{"compound": "amorphous In-Ga-Zn oxide (In:Ga:Zn = 5:1:6)", "system": "O atom (of a hydroxyl; neighbours In at 2.18 Å (which has 5 O), In at 2.22 Å (6 O), In at 2.55 Å (6 O); H at 0.971 Å; 0.97 Å from the defect) at interstitial H (charge +1; as a hydroxyl; nearest metals In at 2.6 Å, In at 2.7 Å, In at 2.7 Å, Zn at 2.9 Å and Ga at 2.9 Å)", "method": "r2SCAN with half a core hole", "remark": "such values missed their lab check; a learned potential made the glass; includes a lasting rearrangement of the glass", "oxygen K-edge absorption threshold shift ΔE relative to the same atom in the absence of the defect [eV]": 2.27, "O K-edge absorption centroid shift relative to the same atom without the defect [eV]": 1.41}
{"compound": "bare InP(110)", "system": "surface In atom (bonded to 3 P, and to N of the adsorbate; 0.4 Å below the adsorbate-free surface's top heavy atom) beside intact adsorbed pyridine, coverage 0.68 per nm²", "method": "r2SCAN ΔSCF on r2SCAN+rVV10 geometries", "remark": "its lab check passed, but had no case like this; its calibration, in a metal, may not carry over", "EB(In 3d5/2) (adsorbate-free surface E_vac = 0, calibrated to one experimental line) [eV]": 449.23}
{"compound": "the reaction HCHO* → HCO* + H* on Si-terminated ZrSi2(021) (axes c < a < b)", "method": "harmonic transition-state theory on RPBE//rev-vdW-DF2", "lg(k_fwd/s⁻¹) at 200 °C": 0.6, "lg(k_fwd/s⁻¹) at 300 °C": 2.8, "lg(k_fwd/s⁻¹) at 400 °C": 4.3, "common logarithm of the rate constant of the back reaction in s⁻¹ per site, at 300 °C and unit coverages": 3.6, "log₁₀ of the surface reaction probability per collision from the gas phase at 300 °C": -4.1}
{"compound": "wurtzite aluminium nitride", "space_group": "P6_3mc, #186", "system": "(Mg_Al + Si_Al) complex, charge state 0", "method": "r²SCAN", "net atomic charge from Bader analysis for one N atom 1.1 Å from the center of the defect [e]": -2.35, "average partial charge from Bader analysis of 2 nitrogen atoms 2.4 Å away from the defect center [e]": -2.38, "average partial charge from Bader analysis of 2 nitrogen atoms 2.6 Å away from the defect center [e]": -2.37, "net atomic charge from Bader analysis for one Al atom 2.6 Å from the center of the defect [e]": 2.40, "net atomic charge from Bader analysis for one N atom 3.2 Å from the center of the defect [e]": -2.38, "average partial charge from Bader analysis of 2 nitrogen atoms 3.4 Å away from the defect center [e]": -2.38}
{"compound": "cobalt disilicide (CoSi2)", "space_group": "Fm-3m, #225", "system": "Ir diffusion via vacancies, starting pair Ir_Si–V_Si, lowest pair with Ir at Co's site, elemental or spontaneous-vacancy rich limits, no competing compounds", "method": "optB86b-vdW on r2SCAN geometries", "remark": "the same calculation in r2SCAN missed its lab check; an upper bound; a lower path may be missing; diffusion in real samples may be far faster", "Q with thermal equilibrium vacancies (Co-rich limit) [eV]": 3.11, "Q with thermal equilibrium vacancies (Si-rich limit) [eV]": 3.78}
{"compound": "the gas-phase ion-pair formation e⁻ + MnCp(CO)(OH2) → Mn(CO)(OH2)⁺ + Cp⁻ + e⁻", "method": "B2GP-PLYP-D3(BJ)//ωB97X-D3(BJ)", "remark": "not checked against measurements; a ground state's spin is unsure; spin-contaminated", "minimum energy thermochemically required for the reaction at 0 K [eV]": 7.07}
{"compound": "process that consumes WCl5(g) and 5 SiH(CH3)3(g) and evolves 5 SiCl(CH3)3(g) and 5/2 H2(g) per atom of solid tungsten deposited", "method": "CCSD(T) with measured sublimation enthalpies", "ΔrH(298 K) [eV]": -5.30}
{"compound": "reaction Mo(PhMe)2(g) + chd(g) → Mo(s) + cyclo[CH2CH2CH2CH2CHCH](g) + 7/3 C6H6(g)", "system": "chd: 1,3-cyclohexadiene", "method": "ωB97M(2) with measured sublimation enthalpies", "remark": "the same calculation in ωB97M-V missed its lab check", "ΔrH(298 K) [eV]": -1.36}
{"compound": "AbC AcB-stacked antiparallel heterobilayer of MgCl2 on SnS2", "system": "bottom-up stacking notation, uppercase anions, strained into a commensurate 1×1 cell", "method": "rev-vdW-DF2", "remark": "not checked against measurements", "interlayer spacing d (between the facing atomic planes) [Å]": 3.095, "electrostatic potential jump from the vacuum below to the vacuum above [mV]": 107.2, "rigid-layer shear mode frequency [cm^-1]": 18.6, "LB mode frequency (rigid-layer approximation) [cm^-1]": 37.8}
{"compound": "amorphous In-Ga-Zn oxide (In:Ga:Zn = 2:3:1)", "system": "O atom (neighbours Ga at 1.81 Å (which has 3 O), Ga at 2.08 Å (5 O), In at 2.12 Å (5 O); 2.86 Å from the defect) at an O vacancy with one H 2.3 Å away (charge 0; as H on metal; the missing O was bonded to 2 In and 1 Ga; the metals nearest to the vacant site are Ga at 1.6 Å, In at 1.9 Å, In at 3.3 Å, In at 3.4 Å and Ga at 3.6 Å)", "method": "HSE06 on r2SCAN geometries", "remark": "not checked against measurements; a learned potential made the glass; this form is never the stable one in HSE06", "¹⁷O isotropic hyperfine coupling constant [MHz]": -47.3, "¹⁷O hyperfine principal value (smallest in magnitude) [MHz]": -30.2, "intermediate-magnitude principal value of the ¹⁷O hyperfine tensor [MHz]": -30.7, "principal ¹⁷O hyperfine coupling constant of largest magnitude [MHz]": -81.1}
{"compound": "NiAl", "space_group": "Pm-3m", "system": "randomly placed Ta atoms on Al sites, 11.8 per 100 lattice sites, or 24% of the Al sites, begun with parallel moments", "method": "PBEsol", "site-averaged absolute magnetic moment [Bohr magnetons]": 0.00, "largest absolute magnetic moment on any atom [Bohr magnetons]": 0.02}
{"compound": "4H-carborundum", "system": "complex of antisite C on the Si sublattice and vanadium at the Si position, ground-state configuration in each charge state", "method": "HSE06", "remark": "not checked against measurements", "ΔE^f (q = 0, hydrostatic, ΔV/V0 = -1.5%) [meV]": -149, "ΔE^f (q = 0, hydrostatic, ΔV/V0 = +1.5%) [meV]": 143, "change in defect formation energy at -2% biaxial strain in the (001) plane for charge state 0 [meV]": -322, "change in defect formation energy at +2% biaxial strain in the (001) plane for charge state 0 [meV]": 243, "ΔE_form (-1% strain, uniaxial stress ∥ [100], q = 0, most stable orientation) [meV]": -79, "ΔE_form (+1% strain, uniaxial stress ∥ [100], q = 0, most stable orientation) [meV]": 20}